Simulation summary

rubidium chromium chloride (RbCrCl$_{3}$) (P2$_{1}$/c); r2SCAN+rVV10; largest atomic moment: 3.38 μB; magnetisation: 0.00 T; lead of parallel spins over the best other order: -6 meV per magnetic atom